Computed values

The Fe(Ga) defect in wurtzite GaN (charge -1, spin 2, about Cs symmetry, nucleus: Ga with 4 N at 1.92 to 1.96 Å, 3.15 Å from the atom with the most spin) was studied in DD-PBE0 on HSE06 geometries, where its ⁶⁹Ga quadrupolar coupling constant CQ equals -9.97 MHz and its net spin within the atom's Voronoi cell equals 0.007 electrons.